Compound, Symmetry, System, Theory, Remark, Result, experimental value
K4Ru2OCl10, "I4/mmm, tetragonal", "point defect Se_Cl (1-fold site), 1 out of 20", HSE06, -, ΔE_sub 0.82 eV, -
Ta5Mo4, I4/mmm, "(110) surface, 13.6 Å film", HSE06, -, WF 4.84 eV, -
Sc2Se (scandium selenide), "P-3m1, trigonal", "neutral point defect O_i, 27-atom simulation cell, with respect to the elemental phases", HSE06, doubtful: it includes the strain energy of another functional's geometry, defect formation energy -5.53 eV, -
NaMgCuF6, P312, "(11-20) surface, 5.1 Å film", HSE06, "doubtful: the run may have ended in a false, metastable or unconverged electronic or spin state", specific surface energy 0.70 J/m2, -
BaPtO3 (barium platinum oxide), "P63mc, hexagonal", -, r2SCAN, doubtful, conduction-band effective mass 1.56 m₀, -
Mg2Pt5P2, P4/mmm, -, PBEsol, -, elastic stiffness coefficient c33 289.1 GPa; elastic stiffness coefficient c44 66.42 GPa; ν_H 0.357; polycrystalline longitudinal sound velocity 4.432 km s⁻¹; isotropic aggregate V_S 2.087 km s⁻¹; Debye temperature Θ_D from the average sound velocity 282.1 K, -
Ba3Ga2, C2/c, -, rev-vdW-DF2, doubtful: it includes the strain energy of another functional's geometry, heat of formation -0.39 eV/atom, -
FeAs4 (iron arsenide), "C2/m, monoclinic", "point defect Se_As (next to 3 As and 1 Fe), 1 out of 24", r2SCAN, -, ΔE_sub 0.81 eV, -
KAg2AlF6 (potassium silver aluminum fluoride), "R-3, rhombohedral", "point defect Hg_Al, 1 out of 4", HSE12, -, computed largest energy gap near the Fermi level 3.907 eV; computed highest occupied to lowest unoccupied eigenvalue gap 0.000 eV; net spin magnetization integrated over the cell 1 μB; maximum local spin moment 0.154 μB, -
BaSr5O6 (barium strontium oxide), "C2/m, monoclinic", "(010) face, d_slab = 16.5 Å", HSE06, -, electron affinity 1.10 eV, -
intermetallic Y2AgSn, "P4/mmm, tetragonal", -, optB88-vdW, -, heat of formation -0.51 eV/atom, -
ceria (CeO2), "Fm-3m, cubic", "(111) face, d_slab = 9.3 Å", HSEsol, -, computed bandgap energy 3.55 eV, bulk CeO2 (Fm-3m): band gap 3.2 eV (approximate value)